DFT results

DFT-r2SCAN gives tetragonal Ba2SbH (P4/nmm) an ε_elec from r2SCAN of 8.13.